* the reaction CH3C(C)CHCCH3* + O* → CH3C(C)CHCCH2* + OH* on Ru(0001): harmonic transition-state theory on rev-vdW-DF2 (remark: this method missed its lab check on barriers) log10 k_fwd (s⁻¹ per site, unit coverages) at 200 °C -0.5, log10 k_fwd (s⁻¹ per site, unit coverages) at 300 °C 1.9, log10 k_fwd (s⁻¹ per site, unit coverages) at 400 °C 3.6, base-10 logarithm of the per-site reverse rate constant in s⁻¹ at 300 °C and unit coverages 5.3
* the reaction Mo((CH3)3CN)* → Mo* + (CH3)3CN* on Mo(110) precovered with 10.7 O per nm², 1.12 nm² cell: harmonic transition-state theory on RPBE//rev-vdW-DF2 (remark: the layer rearranges into a higher form than its reference, and a lower one may exist; the layer has a lower arrangement that the search missed; no saddle, and the path may rise further) base-10 logarithm of the forward reaction rate constant in s⁻¹ at 200 °C 6.5, base-10 logarithm of the forward reaction rate constant in s⁻¹ at 300 °C 7.4, base-10 logarithm of the forward reaction rate constant in s⁻¹ at 400 °C 8.1